Q: What does r2SCAN meta-GGA give for Pd6ZnAl in P4/mmm?
A: The volume is 14.5 Å³/atom.

Task: estimate the r2SCAN+rVV10 result for alpha-lithium amidotrihydroborate.
Answer: bulk modulus 21 GPa

Task: estimate the r2SCAN+rVV10 result for PaF5 in I4/m.
Answer: mean Bader basin volume (Pa) 15.6 Å³ and mean Bader basin volume (F) 14.9 Å³

Task: estimate the r2SCAN meta-GGA result for Ca8Pd3Pt2 in Cmmm.
Answer: mean Bader basin volume (Ca) 16.0 Å³, mean Bader basin volume (Pd) 38.4 Å³ and mean Bader basin volume (Pt) 48.2 Å³

Q: What does r2SCAN meta-GGA give for La2Pd4Al3Sn in P-4m2?
A: The interband ε2 (3 eV) is 5.3 and the interband ε2 (5 eV) is 6.5.

Task: estimate the HSE06 hybrid DFT result for Ta7S12 in C2/m.
Answer: computed band gap 0.00 eV

Task: estimate the r2SCAN meta-GGA result for CaRhGe in P4/nmm.
Answer: unscreened plasma energy of free electrons 3.69 eV, least unscreened plasma energy over polarisations 3.55 eV, lowest plasmon 14.21 eV, sunlight absorbed by an opaque piece 50 %, daylight through a 10 nm film 28 % and width of hyperbolic range 0.00 eV

Q: What does HSE06 hybrid DFT give for Sm2ThS5 in Pnma (remark: 4f levels left out)?
A: The computed band gap is 2.30 eV.